Calculated properties

B31 NiSi; vdW-DF-cx; DOS near E_F (about ±0.2 eV) 0.256 states/eV per atom
(010) PtNiGeSi surface in Pmc21, 11.8-Å-thick slab; DFT-PBE; DOS near E_F (about ±0.2 eV) 0.484 states/eV per atom
(10-11) LaAu2 surface in P6/mmm, 5.4-Å-thick slab; LDA (VWN); DOS near E_F (about ±0.2 eV) 0.684 states/eV per atom
Pt2Pd4GeSi2 in Amm2; DFT-PBE; DOS near E_F (about ±0.2 eV) 0.216 states/eV per atom; G_H 42.51 GPa; Hill-averaged Young's modulus 117.1 GPa; Poisson's ratio (Voigt–Reuss–Hill average) 0.378; longitudinal sound velocity v_l (polycrystalline) 4.319 km/s; shear sound speed (polycrystalline) 1.915 km/s
TiSi in Cmmm, (010) surface, 16.8 Å film; DFT-PBE; DOS near E_F (about ±0.2 eV) 0.668 states/eV per atom
(001) B20 MnSi surface, 6.7-Å-thick slab; BLYP; DOS near E_F (about ±0.2 eV) 0.571 states/eV per atom; spin polarization P close to the Fermi level -42.13 %; largest atomic spin magnetic moment 2.837 μ_B
(110) Mn2CoPd surface in P4/mmm, 4.1-Å-thick slab; DFT-PBEsol; DOS near E_F (about ±0.2 eV) 1.127 states/eV per atom; largest atomic spin magnetic moment 3.595 μ_B
orthorhombic Cu2GeSe3 in Imm2; DFT (LDA); DOS near E_F (about ±0.2 eV) 0.180 states/eV per atom